Simulation summary

[PET-MAD-S 1.6 (machine-learned potential)] Al7Mo (No. 200): lowest zone-center optical phonon frequency (negative if imaginary) = 130.8 cm⁻¹
[r²SCAN] MoGe2C3 (No. 186): density of electronic states g(E) within roughly 0.4 eV on either side of the Fermi level = 0.249 states/eV per atom